First-principles data

Calculations on AlI adsorbed on Al/Cu-terminated θ-CuAl2(101) with rev-vdW-DF2 yield a zero-point energy change on adsorption of 0.03 eV, a net Bader charge on the adsorbate of 0.17 e, a work function change on adsorption (one adsorbate per 1.41 nm²) of 0.35 eV and a highest harmonic wavenumber of the adsorbate of 341 cm-1. Calculations on Al/Ru-terminated RuAl(110) with adsorbed AlH2(CH3) with rev-vdW-DF2 (remark: a bond is so stretched that an adsorbate may be little more than its pieces) yield a zero-point energy change on adsorption of 0.03 eV, a net Bader charge on the adsorbate of 0.61 e, a work function change on adsorption (one adsorbate per 1.01 nm²) of -0.16 eV and a highest harmonic wavenumber of the adsorbate of 3021 cm-1.